Calculated properties

perovskite SrHfO3 with 1 Bi and 1 Li both substituting for Sr per 8 formula units, most stable of the arrangements considered, mechanically free, symmetry Pm, pseudocubic a, b, c from shortest to longest by PBEsol on r2SCAN+rVV10 geometries (remark: not checked against measurements) => mean Born effective charge of Li along a 1.18 e, mean Born effective charge of Li along b 1.08 e, mean Born effective charge of Li along c 1.19 e, mean Born effective charge of Hf along a 5.75 e, mean Born effective charge of Hf along b 5.61 e, mean Born effective charge of Hf along c 5.55 e